We ran r2SCAN meta-GGA on TiAu4 (space group I4/m) (ε_biax = +2.4% in the (110) plane, all other strains zero) and found that its theoretical band gap is 0.00 eV.
When AlB4N5 (space group R3m) (at p = 20 GPa) is calculated with GGA-PBEsol, the theoretical band gap is 2.38 eV.
When RbKPb2S3 (space group Cm) is calculated with HISS, the theoretical band gap is 2.07 eV.
We ran rev-vdW-DF2 on AuGeTe4 (space group C2/m) (ε_biax = +2.4% in the (010) plane, all other strains zero) and found that its theoretical band gap is 0.00 eV.